First-principles data

HSE run on ErInO3 (#73) (remark: 4f levels left out) finished: calculated E_gap = 3.62 eV
r²SCAN run on CuGa2AsS2 (I-4m2) finished: theoretical density = 4.74 g/cm3, decomposition energy ΔE_d (compound minus competing phases) = 39 meV/atom, cohesion energy = 3.65 eV atom⁻¹
r2SCAN0 run on orthorhombic barium metasilicate (remark: without LO-TO splitting) finished: top zone-centre optical mode = 1072 cm-1
r²SCAN run on tungsten(VI) oxide (WO3) (#114), spin-paired calculation finished: theoretical density = 7.20 g/cm3, cohesion energy = 6.43 eV atom⁻¹; vs experiment: WO3 (P21/c): cohesive energy 2439.8 kJ/mol (standard enthalpy of atomisation at 298 K); WO3 (monoclinic, P21/c): density 7.2 g/cm³
r²SCAN run on InGa3As4 (I-42m) finished: cell volume per atom = 24.1 Å3/atom
HSE run on Ba3Hf3Si2O13 (#189) finished: calculated min. direct gap = 6.00 eV
phonons at Γ and the response to a field (r2SCAN+rVV10) run on KBiTe2 (#166), temperature: 600, bands: hse06, carriers: holes, doping: 19 finished: static relative permittivity supplied to AMSET = 32.0, effective polar optical phonon energy ħω_po = 17 meV
r²SCAN run on PbDyBi3Si3O13 (#143) finished: shear modulus of elasticity = 40 GPa, Young's modulus (Y) = 104 GPa
r2SCAN+U run on Fe2TiO5 (C2/c) (remark: without LO-TO splitting) finished: top zone-centre optical mode = 745 cm-1
r2SCAN+rVV10 run on Mg6Se7 (#164) finished: shear modulus of elasticity = 29 GPa, Young's modulus (Y) = 75 GPa
Meep, on r2SCAN run on Ca5MgZn8O2N8 (#186), gap: own, wavelength: 193, period: 100, width: 30, height: 150 finished: ER of the wire-grid polarizer (WGP) at 193 nm = 35.8 dB, TM transmittance of the wire-grid polarizer at 193 nm = 28 %
GGA-PBEsol run on AcMg2Si2 (#123) finished: heat of formation = -0.47 eV atom⁻¹